First-principles data

r2SCAN+rVV10 predicts that a W atom (bonded to 5 Cl, and to 4 Al of the surface) of intact adsorbed WCl5 on uncovered (111) face of aluminum (coverage 0.91 per nm²) (remark: may be in another magnetic state) has a minimum bond distance r$_{min}$(W–Cl) of 2.36 angstrom, a maximum bond distance r$_{max}$(W–Cl) of 2.59 angstrom, a closest W–Al contact distance to the surface of 2.59 angstrom, a W-Al bond length to surface (max) of 3.08 angstrom and a height above the topmost non-hydrogen atom of the adsorbate-free surface of 2.3 angstrom.